Calculated properties

DFT-HSE06 run on Ba2CdSn2O7 (I4/mmm), at 10 GPa finished: calculated E_g^dir = 3.985 eV
DFT-HSE06 run on rhombohedral SnB₂ZrO₆ (R3̄), in the unit cell of SnB₂TiO₆ finished: calculated E_g^dir = 3.978 eV
DFT-HSE06 run on triclinic PtSe₅SF₂ (P1), in the unit cell of NiSe₅SF₂ finished: calculated E_g^dir = 2.102 eV
SCAN0 run on trigonal Hf₃PtS₈ (P3̄m1) finished: calculated E_g^dir = 3.178 eV
evGW0@r²SCAN run on wolframite-type ScTaO₄, -1.2% axial strain in the [010] direction finished: calculated E_g^dir = 6.436 eV
RS-DDH run on rhombohedral HfSeI₂ (R3m) finished: calculated E_g^dir = 2.693 eV
N12 run on tetragonal Pb₄SnS₃Se₂ (I4/mmm) finished: calculated E_g^dir = 0.263 eV
PBE0 run on monoclinic BeSnPSb (Cc) finished: calculated E_g^dir = 1.534 eV
DFT (LDA) run on monoclinic Na₅BiO₅ (C2/m), in the unit cell of Ag₅BiO₅ finished: calculated E_g^dir = 0.868 eV
vdW-DF3-opt1 run on β-acetonitrile (C₂H₃N) finished: calculated E_g^dir = 6.305 eV
DFT-PBEsol run on tetragonal Ga₂TeSe₄ (I4/m), +1% axial strain in the [001] direction finished: calculated E_g^dir = 1.492 eV
DFT-HSE06 run on tetragonal LiAgSnN₂ (P4̄m2) finished: calculated E_g^dir = 0.255 eV
DFT-r2SCAN run on rhombohedral Al₄C₃ (R3̄m) finished: calculated E_g^dir = 2.386 eV
DD-r²SCANH run on triclinic C₂₄H₁₀F₂₄N₁₀Co₂ (P1̄) finished: calculated E_g^dir = 6.431 eV
r²SCAN+rVV10 run on cubic La₂Pt₂O₇ (Fd3̄m) finished: calculated E_g^dir = 1.624 eV
M06-SX run on C12H4F4Cl2O2 (P-1), at 3 GPa finished: calculated E_g^dir = 2.619 eV
DD-RSH-CAM run on C5H5I3GaN (P21/c), on the lattice of C5H5Br3GaN finished: calculated E_g^dir = 4.699 eV
HSE06+D3(BJ) run on C14H14B2N2O12Pt (P-1), at 3 GPa finished: calculated E_g^dir = 2.691 eV
DFT-HSE06 run on trigonal AgAlS₂ (P3m1), applied [11̄00]–[0001] shear of +1.5% finished: calculated E_g^dir = 2.945 eV, harmonic mean of the directional hole effective masses = 0.659 m₀, strain energy per atom = 0.289 meV atom⁻¹, τ = 0.337 GPa; vs experiment: unstrained AgAlS2 (chalcopyrite, I-42d): band gap = 3.13 eV
DFT-PBEsol run on cubic SrCu₄Sn (F4̄3m) (remark: doubtful: the gap is so narrow that the bands may be crossed or inverted) finished: calculated E_g^dir = 0.758 eV
DFT-HSE06 run on IrTaO4 (P2/c) finished: calculated E_g^dir = 2.237 eV, harmonic mean of the directional hole effective masses = 1.509 m₀
PBEsol+D3 run on GeI4 (I-42m) finished: calculated E_g^dir = 1.737 eV
evGW0@r²SCAN run on rhombohedral Ga₄B₃As₇ (R3m) finished: calculated E_g^dir = 1.062 eV
DFT-PBEsol run on tetragonal K₂CdCl₂Br₂ (I4/mmm) finished: calculated E_g^dir = 3.014 eV